First-principles data

According to r²SCAN, sodium magnesium thorium sulfide (Na2MgThS4) [P2/m, no. 10] has an absolute value of the nuclear quadrupole coupling constant of thorium of 1083 MHz and a max. NQR freq. (Th) of 290 MHz. At the r2SCAN+rVV10 level, C8H9NOS [P-1, no. 2] shows an absolute value of the nuclear quadrupole coupling constant of nitrogen of 3.81 MHz, a max. NQR freq. (N) of 3.25 MHz, a Vzz(S) of 20.3 ×10²¹ V/m², a η of the EFG at S of 0.65, an absolute value of the nuclear quadrupole coupling constant of sulfur of 34.1 MHz and a max. NQR freq. (S) of 18.2 MHz. At the r²SCAN level, Sr2Ag3GaSn4 intermetallic [P-4m2, no. 115] shows an absolute value of the nuclear quadrupole coupling constant of gallium of 16.5 MHz and a max. NQR freq. (Ga) of 8.26 MHz. At the r2SCAN+U level, MgVP2O7 [P2_1/c, no. 14] shows an absolute value of the nuclear quadrupole coupling constant of vanadium of 2.03 MHz and a max. NQR freq. (V) of 0.398 MHz.